Calculated properties

ZnV2O6 (C2), -0.75% biaxial strain in the (100) plane by GGA-PBEsol (remark: doubtful) → unit-cell parameter a 9.779 Å, cell length c 6.686 Å, mass per unit volume 3.771 g/cm³, maximum distance from O to its first-shell neighbors 1.985 Å, (100) out-of-plane strain -1.580 %
AlRh3 (Pm-3m) by vdW-DF2 → volume 15.3 Å³/atom